Si<sub>3</sub>N<sub>4</sub> in the amorphous state, reaction Si-N + NH3 → Si-NH2 + H-N of one molecule with one Si-N bond, one bond selected for low E<sub>TS</sub>, r = 1.8 Å, CN(attacked Si) = 4 N, CN(leaving N) = 3 Si, θ(Si–N–Si) = 114° and 115° relative to the bond
functional: rev-vdW-DF2 on r²SCAN+rVV10 geometries
remark: the same calculation in r2SCAN+rVV10 missed its lab check on reaction energies; a learned potential made the glass; other bonds change too; the attacked bond doesn't fully break
Δ<sub>r</sub>E relative to the infinitely separated molecule and glass, negative if exoergic: 0.53 eV

amorphous InGaZnO<sub>4</sub> with a surface OH concentration of 6.9 per nm², reaction O-H* + O-SiH3* → (O)2SiH2* + H2 (later ligand exchange; following O-H* + SiH3(NiPr2) → O-SiH3* + HNiPr2; the grafted Si is bonded to one O of the surface), in-plane supercell area 1.16 nm²
functional: HSE06-D3(BJ)//r²SCAN+rVV10
remark: not checked against measurements; may be largely strain; one patch of a glass that a learned potential made
ΔE to the non-interacting products (reaction energy): -0.61 eV
pre-desorption reaction energy (to adsorbed products): -0.71 eV
desorption energy of the gas-phase product: 0.10 eV

the reaction CH3CH* → CH3* + CH* on Al-terminated RuAl(100)
functional: rev-vdW-DF2
remark: not checked against measurements
reaction energy with each species adsorbed separately: 0.14 eV

elementary step SiHOCH(CH<sub>2</sub>N(CH<sub>3</sub>)<sub>2</sub>)(CH<sub>3</sub>)* → SiOCH(CH<sub>2</sub>N(CH<sub>3</sub>)<sub>2</sub>)(CH<sub>3</sub>)* + H* on the nickel-terminated (100) surface of δ-Ni<sub>2</sub>Si (lattice parameters b < a < c)
functional: rev-vdW-DF2
remark: not checked against measurements
reaction energy with each species adsorbed separately: -0.08 eV

OH-terminated amorphous SiO<sub>2</sub> (4.1 OH nm⁻²), reaction O-H* + Mo(cht)(CO)3 → O-Mo(CO)3(cht·H)* (Mo(cht)(CO)3 = tricarbonyl(cycloheptatriene)molybdenum), in-plane cell area 1.45 nm²
functional: HSE06-D3(BJ)//r²SCAN+rVV10
remark: not checked against measurements; one patch of a glass that a learned potential made; the slab has a lower form
adsorbed-product state energy with respect to the isolated reactants: -1.15 eV

reaction H2* → 2 H* on Al-terminated θ-CuAl2(001) precovered with 15.7 Al per nm², slab cell with a surface area of 1.46 nm²
functional: r²SCAN+rVV10//rev-vdW-DF2
remark: not checked against measurements; a stray imaginary mode, so a lower structure may lie near
reaction energy with each species adsorbed separately: -0.22 eV

OH-terminated amorphous Ta<sub>2</sub>O<sub>5</sub> (4.7 OH nm⁻²), reaction [C6H6N]* + MoCl5 → Cl* + [C6H6N]MoCl4 at a full inhibitor layer of aniline (bound by aniline + OH* → C6H6N* + H2O; 3.9 per nm²), less one molecule per cell,, in-plane cell area 1.27 nm²
functional: r²SCAN+rVV10
remark: not checked against measurements; in the adsorbed product the ligand only bridges to the surface; one patch of a glass that a learned potential made; the slab has a lower form
adsorbed-product state energy with respect to the isolated reactants: -0.65 eV

BH<sub>2</sub>OC(CH<sub>3</sub>)(CHC(CH<sub>3</sub>)(O))* → acac* + BH<sub>2</sub>* on Ru(10-15), acac: acetylacetonate
functional: rev-vdW-DF2
remark: not checked against measurements
reaction energy with each species adsorbed separately: -0.22 eV

reaction ScCp2Cl* + H* → ScCp2* + HCl* on Al/Sc-terminated Al3Sc(111)
functional: r²SCAN+rVV10//rev-vdW-DF2
remark: this method puts whole depositions too far uphill
reaction energy with each species adsorbed separately: 1.92 eV

the reaction Rh(cyclo[CH2CHCHCHCHCH])(EtCp)* → Rh(EtCp)* + cyclo[CH2CHCHCHCHCH]* on Rh(211)
functional: RPBE//rev-vdW-DF2
remark: this method puts whole depositions too far uphill; a bond is so stretched that an adsorbate may be little more than its pieces
reaction energy with each species adsorbed separately: -0.54 eV

decomposition of adsorbed CNH to adsorbed NH and adsorbed atomic carbon on the Mo(111) surface
functional: optB88-vdW//rev-vdW-DF2
remark: not checked against measurements
reaction energy with each species adsorbed separately: -0.45 eV

5-coordinate surface site on α-AlF<sub>3</sub>(01-12), ligand transfer F* + GaCl3 → Cl* + GaFCl2, which hands Cl to a top Al atom (originally bonded to 5 F), 1.92 nm² slab cell
functional: ωB97M-V//r²SCAN+rVV10
remark: not checked against measurements; the ligand ends on another atom
E<sub>rxn</sub>, isolated reactants to isolated products: 0.68 eV

dissociation of SiOC(CH<sub>3</sub>)(CHC(CH<sub>3</sub>)(O))* into acac* and Si* on Co(0001), acac: acetylacetonate
functional: r²SCAN+rVV10//rev-vdW-DF2
remark: not checked against measurements
reaction energy with each species adsorbed separately: 0.04 eV

rutile-structured SnO<sub>2</sub>(110) after surface fluorination to 9.3 F/nm², ligand transfer F* + AlCl(CH3)2 → CH3* + AlFCl(CH3), which hands CH3 to a top Sn atom (originally bonded to 5 O and 1 F), 1.29 nm² slab cell
functional: HSE06-D3(BJ)//r²SCAN+rVV10
remark: not checked against measurements; other bonds change too; sensitive to the slab's thickness
E<sub>rxn</sub>, isolated reactants to isolated products: -1.53 eV
energy of the adsorbed product state with respect to the separated reactants: -1.97 eV
desorption energy of the volatile product: 0.45 eV

surface reaction SiHI_ads → SiH_ads + I_ads on NiSi(111), Ni/Si termination
functional: r²SCAN+rVV10//rev-vdW-DF2
remark: not checked against measurements
reaction energy with each species adsorbed separately: -1.16 eV

clean W(110), reaction Mo(CO)6 → Mo(CO)5* + CO* at a full inhibitor layer of N,N-dimethylaniline (bound by PhNMe2 → C8H10N* + ½ H2; 2.0 per nm²), less one molecule per cell,, in-plane cell area 1.48 nm²
functional: rev-vdW-DF2//r²SCAN+rVV10
remark: not checked against measurements; other bonds change too
adsorbed-product state energy with respect to the isolated reactants: -4.79 eV

bare Cu(111), reaction [C6H6N]* + Hf(MeCp)2Me(OMe) → Me* + [C6H6N]Hf(MeCp)2(OMe) (Hf(MeCp)2Me(OMe) = methoxo(methyl)bis(methylcyclopentadienyl)hafnium) at a full inhibitor layer of aniline (bound by aniline → C6H6N* + ½ H2; 5.4 per nm²), less one molecule per cell,, 1.48 nm² cell
functional: r²SCAN+rVV10
remark: not checked against measurements; a surface atom is drawn up, over an unknown barrier; the separated products may be too high
ΔE, separated reactants → separated products: 1.95 eV

O-transfer step from adsorbed CF<sub>3</sub>C(O)O to the Ir(211) surface, CF<sub>3</sub>C(O)O* → CF<sub>3</sub>CO* + O*
functional: RPBE//rev-vdW-DF2
remark: not checked against measurements
reaction energy with each species adsorbed separately: -0.03 eV

reaction cyclo[CH2CH2CHCHCH]* → CpH* + H* on Si-terminated tetragonal MoSi2(112)
functional: rev-vdW-DF2
remark: not checked against measurements; the surface itself rearranges
reaction energy with each species adsorbed separately: -0.26 eV

reaction Ta(N(CH3)2)2(NH)* → Ta(N(CH3)2)2N* + H* on N-terminated ε-TaN(10-11)
functional: optB88-vdW//rev-vdW-DF2
remark: this method puts whole depositions too far uphill
reaction energy with each species adsorbed separately: -0.86 eV

reaction Al(N(CH3)2)(iPr-amd)* → Al(N(CH3)2)* + iPr-amd* on Al/Co-terminated CoAl(110), iPr-amd: N,N'-diisopropylacetamidinate
functional: rev-vdW-DF2
remark: this method puts whole depositions too far uphill
reaction energy with each species adsorbed separately: 0.35 eV

the reaction HMe-amd* → Me-amd* + H* on Si-terminated CoSi2(111), HMe-amd: N,N'-dimethylacetamidine, Me-amd: N,N'-dimethylacetamidinate
functional: rev-vdW-DF2
remark: not checked against measurements
reaction energy with each species adsorbed separately: -0.36 eV

OH-terminated amorphous HfO<sub>2</sub> (6.7 OH nm⁻²), reaction HfCp(OMe)3 → Hf(C5H5)(OMe)2* + OMe* (HfCp(OMe)3 = (cyclopentadienyl)trimethoxohafnium), in-plane cell area 1.19 nm²
functional: ωB97M-V//r²SCAN+rVV10
remark: not checked against measurements; one patch of a glass that a learned potential made
adsorbed-product state energy with respect to the isolated reactants: -2.49 eV

amorphous Si2N2O with 1.7 NH2, 3.4 OH and 3.4 NH per nm², reaction N-H* + HfCl4 → N-HfCl3* + HCl, 1.18 nm² cell
functional: rev-vdW-DF2//r²SCAN+rVV10
remark: not checked against measurements; its edge-sharing tetrahedra may be unusually reactive; one patch of a glass that a learned potential made; the slab has a lower form
adsorbed-product state energy with respect to the isolated reactants: -0.41 eV
ΔE, separated reactants → separated products: -0.01 eV
E<sub>des</sub> of the gaseous product: 0.40 eV